DFT results

rVV10 run on Tl2Au2I3Br5 (P1) finished: mean electron mass = 0.48 electron masses
rev-vdW-DF2 run on CaSrNBr (P-3m1) finished: mean electron mass = 0.75 electron masses
PBEsol run on CsRbIn2I4 (C2) (remark: doubtful) finished: mean electron mass = 0.42 electron masses
r²SCAN run on Mg5CaP4 (P-3m1) finished: mean electron mass = 0.45 electron masses
vdW-DF3-opt1 run on Ga2CO (I-42d) finished: mean electron mass = 0.16 electron masses
HSE06 run on AgMnInSe3 (P1) finished: mean electron mass = 0.16 electron masses
PBEsol run on TlPbKBr6 (P312) finished: mean electron mass = 0.84 electron masses
AM05 run on CuCsS (Cmcm) finished: mean electron mass = 0.81 electron masses
r²SCAN run on ZnHgMg2Te4 (P3m1) finished: mean electron mass = 0.12 electron masses
mBJ run on InAgCuTlCl6 (R3) finished: mean electron mass = 0.78 electron masses
r²SCAN run on Na3CuCl4 (I-42m) finished: mean electron mass = 0.44 electron masses
vdW-DF3-opt1 run on ScGaLi2O4 (P2/m) finished: mean electron mass = 0.49 electron masses
HLE17 run on In3Ir3Zr2HfMg3 (Imm2) (remark: doubtful) finished: mean electron mass = 0.72 electron masses
r²SCAN run on InKMg2S4 (I-42m) finished: mean electron mass = 0.28 electron masses
M11-L run on Au2Sr2AsPO8 (Amm2) finished: mean electron mass = 0.47 electron masses
r2SCAN+D3(BJ) run on BSeF (Amm2) finished: mean electron mass = 0.61 electron masses